First-principles data

crystal	symmetry	method	atomic volume [A^3/atom]
Ga5BAs6	P3m1	PET-OMat-S (machine-learned potential)	22